DFT results

Zr₂HfS₃Se₃ (P3m1) by HSE06 (remark: doubtful: it includes the strain energy of another functional's geometry) => formation enthalpy -1.64 eV/atom
Ca₅SeS₃Te (Cm) by PBEsol => formation enthalpy -2.03 eV/atom
Si5C3SnGe (Cm) by r2SCAN => formation enthalpy 0.18 eV/atom
GaHf₂N (P6₃/mmc) by PBEsol => formation enthalpy -1.23 eV/atom